Computed values

formula	symmetry	method	remark	electronic density of states near the Fermi level (within about 0.4 eV) [states/eV per atom]
Ni3CuAl2	P4/mmm	SCAN+rVV10	doubtful: the average over energy may be far from the value at the Fermi level itself, and can even change the other way	0.424